{"compound": "Ce2(CN2)NBr", "space_group": "Cmmm", "method": "r2SCAN", "calculated VBM–CBM gap [eV]": 0.20}
{"compound": "Sc4PtAg2In", "space_group": "R-3m, no. 166", "method": "r2SCAN", "electric field gradient (EFG) Vzz at silver nuclei [×10²¹ V/m²]": 0.41, "asymmetry parameter of the electric field gradient at Ag": 0.00, "electric field gradient (EFG) Vzz at indium nuclei [×10²¹ V/m²]": -4.53, "asymmetry parameter of the electric field gradient at In": 0.00, "modulus of the indium nuclear quadrupole coupling e²Qq/h [MHz]": 84.6, "position of the highest-frequency peak in the indium NQR spectrum [MHz]": 14.1}